We ran r2SCAN+rVV10 on Ba$_{5}$P$_{2}$Pb (#140) and found that its electric field gradient V$_{zz}$ at Pb is -10.6 ×10²¹ V/m², its asymmetry parameter of the electric field gradient at Pb is 0.00, its electric field gradient V$_{zz}$ at P is 0.90 ×10²¹ V/m² and its asymmetry parameter of the electric field gradient at P is 0.29.

We ran DFT (r2SCAN) on MgNi$_{7}$P$_{2}$ (#139) and found that its electric field gradient V$_{zz}$ at Mg is -0.10 ×10²¹ V/m², its asymmetry parameter of the electric field gradient at Mg is 0.00, its magnitude of C$_{Q}$(Mg) is 0.490 MHz, its Mg NQR frequency ν$_{NQR}$ (highest line) is 0.147 MHz, its electric field gradient V$_{zz}$ at P is 0.89 ×10²¹ V/m² and its asymmetry parameter of the electric field gradient at P is 0.00.